PBEsol predicts that interstitial H in a stack of monoclinic HfO2(010) between W(110) electrodes (2.0 Å from the electrode's outer plane at interface 1, 9.4×10¹³ per cm²) (remark: one site in one model) has a Bader electrons gained by the electrode from the defect of -0.37 and a QTAIM atomic charge of H of -0.57 e.

PBEsol predicts that N_O point defect in a-Al2O3 sandwiched by W(110) contacts (1.4 Å from the outermost electrode layer at interface 1, site with 1 Al + 3 W nearest neighbours, areal density 8.8×10¹³ cm⁻²) (remark: one site in one model) has a Bader electrons gained by the electrode from the defect of -0.25 and a QTAIM atomic charge of N of -1.67 e.

HSE06 predicts that H substituting for O in a stack of monoclinic HfO2(010) sandwiched between Mo(110) electrodes with 5.6 extra O atoms/nm² (1.8 Å from the outermost electrode layer at interface 1, site with 2 Hf + 1 Mo nearest neighbours, areal density 9.4×10¹³ cm⁻²) (remark: one site in one model) has a Bader electrons gained by the electrode from the defect of 0.48 and a QTAIM atomic charge of H of -0.60 e.

LAK gives Al_Hf point defect in a-HfO2 sandwiched by Pt(111) contacts (in a-HfO2, 3.1 Å from the outermost atomic plane of the electrode at interface 1, coordinated by 6 O, 9.9×10¹³ cm⁻²) (remark: one site in one model; run without spin) a Bader electrons gained by the electrode from the defect of -0.44 and a QTAIM atomic charge of Al of 2.60 e.

r²SCAN predicts that C in place of O in the a-SiO2 stack between Ru(0001) electrodes, with an added 1.1 O/nm² (1.1 Å from the outermost electrode layer at interface 1, site with 1 Ru + 1 Si nearest neighbours, areal density 10.5×10¹³ cm⁻²) (remark: one site in one model; the defect moves or rebonds away from this site) has a Bader electrons gained by the electrode from the defect of -0.04, a shortest interatomic distance from the C atom to a bonded neighbor, Si of 1.84 angstrom and a QTAIM atomic charge of C of -1.32 e.

r²SCAN gives N on O's site in a stack of monoclinic ZrO2(010) between TiN(001) electrodes with 5.5 more O per nm² (0.7 Å from the outermost electrode layer at interface 1, site with 1 Ti + 2 Zr nearest neighbours, areal density 9.2×10¹³ cm⁻²) (remark: one site in one model; the defect moves or rebonds away from this site; includes another atom's leaving its site) a Bader electrons gained by the electrode from the defect of 0.12, a length of the N atom's shortest bond, to N of 1.36 Å and a QTAIM atomic charge of N of -0.96 e.

LAK gives C_O in a stack of (001)-oriented m-HfO2 between (001)-oriented TaC electrodes (1.3 Å from the outermost electrode layer at interface 1, site with 2 Hf + 1 Ta nearest neighbours, areal density 7.5×10¹³ cm⁻²) (remark: one site in one model; the defect moves or rebonds away from this site) a Bader electrons gained by the electrode from the defect of -0.18 and a QTAIM atomic charge of C of -1.25 e.

LAK gives interstitial O in a stack of orthorhombic Hf0.5Zr0.5O2 between TiN(111) electrodes with 5.6 more O per nm² (distance to the outermost electrode plane 1.5 Å, interface 2, sheet density 6.3×10¹³ cm⁻²) (remark: one site in one model; the defect moves or rebonds away from this site) a Bader electrons gained by the electrode from the defect of -0.64 and a QTAIM atomic charge of O of -1.37 e.

LAK predicts that Mg_Hf in a stack of (010)-oriented m-HfO2 between (001)-oriented TiN electrodes (distance to the outermost electrode plane 3.2 Å, interface 1, in HfO2 (monoclinic), coordination 7 O, sheet density 9.4×10¹³ cm⁻²) (remark: one site in one model) has a Bader electrons gained by the electrode from the defect of -0.92 and a QTAIM atomic charge of Mg of 1.77 e.

LAK predicts that Cl in place of O in the a-SiO2 stack between Mo(110) electrodes, with an added 1.8 O/nm² (2.0 Å from the outermost electrode layer at interface 1, site with 2 Mo + 1 Si nearest neighbours, areal density 8.9×10¹³ cm⁻²) (remark: one site in one model; the defect moves or rebonds away from this site; includes another atom's leaving its site) has a Bader electrons gained by the electrode from the defect of -0.75 and a QTAIM atomic charge of Cl of -0.64 e.

LAK predicts that H_i in a supercell of amorphous HfO2 between TaN(001) electrode slabs (distance to the outermost electrode plane 2.1 Å, interface 1, sheet density 8.0×10¹³ cm⁻²) (remark: one site in one model) has a Bader electrons gained by the electrode from the defect of -0.20 and a QTAIM atomic charge of H of -0.62 e.

r²SCAN gives interstitial hydrogen in a stack of amorphous Al2O3 sandwiched between Ru(0001) electrodes (9.0 Å from the electrode surface plane at interface 2, inside amorphous Al2O3, 10.5×10¹³ cm⁻²) (remark: one site in one model) a Bader electrons gained by the electrode from the defect of 0.75, a QTAIM atomic charge of H of 0.63 e and a shortest interatomic distance from the H atom to a bonded neighbor, O of 1 angstrom.